Sc2Al3In3O12 [#146] was studied in DFT (PBEsol) (remark: doubtful), where its hole mass (harmonic mean over directions) equals 3.760 m_e.
ordered Hf0.5Ti0.5O2 [#115] (under an applied pressure of 12 GPa) was studied in r2SCAN meta-GGA, where its calculated smallest direct gap equals 2.922 eV.